Within PBEsol, cubic Ir3Si (space group Pm-3m) is found to have an elastic Debye temperature of 398.3 K.
Within SevenNet-0 (machine-learned potential), tetragonal InGaN2 (space group P-4m2) is found to have a volume of 13.8 Å³ per atom.